DFT results

With LAK, we obtain for Zn2SiGeSb4 (I-4) (remark: doubtful: it includes the strain energy of another functional's geometry) a mixing enthalpy with respect to I-42d ZnGeSb$_2$ and I-42d ZnSiSb$_2$ of 0.214 meV/atom.